{"formula": "Ge1 Si1 W1", "sg": "#107", "xc": "PBEsol", "K0 [GPa]": 211}
{"formula": "Al1 N4 Sc3", "sg": "#221", "xc": "MACE-MPA-0 (machine-learned potential)", "K0 [GPa]": 216}
{"formula": "Al4 As6 Ga1 In2 P1", "sg": "#8", "xc": "GFN1-xTB (tight binding)", "K0 [GPa]": 64}
{"formula": "Y4SbAsS3", "sg": "P-6m2", "xc": "PBEsol", "remark": "doubtful: differences from other cells or methods may come from unequal k-meshes, smearings or other settings", "K0 [GPa]": 67}
{"formula": "Ga1 Ge1 Li1", "sg": "#216", "xc": "PBEsol", "K0 [GPa]": 54}
{"formula": "ScInO3", "sg": "R32", "xc": "r²SCAN", "K0 [GPa]": 184}
{"formula": "potassium bismuthate", "sg": "#148", "xc": "PBEsol+D3", "K0 [GPa]": 58}
{"formula": "Cs1 F6 K1 Si1", "sg": "#216", "xc": "LDA", "K0 [GPa]": 27}
{"formula": "Bi2 Ge1 Sb2 Sn1 Te8", "sg": "#12", "xc": "PET-MAD-S 1.6 (machine-learned potential)", "K0 [GPa]": 43}
{"formula": "Ag1 Al2 Co1", "sg": "#123", "xc": "PBEsol", "K0 [GPa]": 137}
{"formula": "Cr3 Mo1", "sg": "#225", "xc": "MACE-MPA-0 (machine-learned potential)", "K0 [GPa]": 258}
{"formula": "S4 Se3 Sn3 Te1 Ti1", "sg": "#160", "xc": "PET-OMat-S (machine-learned potential)", "K0 [GPa]": 35}